DFT results

Compound & Space group & Case & Method & Remark & Result \\
\hline
In3AlO6 & Cm & - & DFT-PBE & doubtful & hole effective mass (harmonic mean over directions) 2.027 m₀ \\
Ca3ZnO4 (calcium zinc oxide) & No. 221 & - & DFT (LDA) & - & hole effective mass (harmonic mean over directions) 0.629 m₀ \\
InAlB2N4 & No. 6 & +2% isotropic strain within the (010) plane & DFT-PBE & doubtful & hole effective mass (harmonic mean over directions) 0.345 m₀ \\
CO2 & No. 180 & - & DFT-r2SCAN & doubtful & hole effective mass (harmonic mean over directions) 1.737 m₀ \\
KI & Pm-3m & - & PBEsol+SOC & doubtful & hole effective mass (harmonic mean over directions) 0.857 m₀ \\
Ca2ZnN2 & I4/mmm & +2.4% biaxial strain in the (001) plane & GLLB-SC & - & hole effective mass (harmonic mean over directions) 0.945 m₀ \\
Ba2BeO3 (barium beryllium oxide) & No. 64 & - & DFT-PBEsol & doubtful & hole effective mass (harmonic mean over directions) 1.465 m₀ \\
B1 MgO & - & uniaxial [110] strain of +1.5% & DFT-PBE & - & hole effective mass (harmonic mean over directions) 0.840 m₀; strain energy per atom 1.805 meV atom⁻¹; uniaxial stress σ (positive in tension) 4.215 GPa \\